First-principles data

Crystal, Symmetry, Case, Theory, Result
IrCu2Al, R3m, on the lattice of AgCu2Al, r²SCAN, density of states within about 0.2 eV of the Fermi level 0.486 states/eV per atom
TaW2, Fmmm, -0.75% uniaxial strain along [010], GGA-PBEsol, density of states within about 0.2 eV of the Fermi level 0.458 states/eV per atom; mean Fermi velocity 7.680 10⁵ m/s